First-principles data

| formula | system | method | remark | net Bader charge of the phosphorus atom under attack [e] | net atomic charge of the leaving O from Bader analysis [e] | QTAIM charge of the molecule's attacking H atom [e] | Bader charge on the transferred H atom [e] |
|---|---|---|---|---|---|---|---|
| borophosphosilicate glass with three B and two P to 14 Si (modelled as Si28B6P4O75) | reaction P-O + H2 → P-H + H-O of one molecule with one P-O bond, at one 1.56 Å bond picked for a low transition state, with the attacked P bonded to 4 O, and the leaving O to 1 P and 1 Si at an angle of 152° to the bond, in the product | r2SCAN+rVV10 | the glass is a bond-switching model; other bonds change too | 3.51 | -1.48 | -0.46 | 0.67 |
| P2O5-SiO2 glass with an atomic ratio Si:P of 8:1 (model composition Si32P4O74) | reaction P-O + H2 → P-H + H-O of one molecule with one P-O bond, at one 1.55 Å bond picked for a low transition state, with the attacked P bonded to 4 O, and the leaving O to 1 P and 1 Si at an angle of 147° to the bond, at the transition state | r2SCAN+rVV10 | the glass is a bond-switching model; the highest of 2 saddles; the H passes by way of another atom; a higher saddle may lie on the way | 3.69 | -1.58 | -0.47 | 0.49 |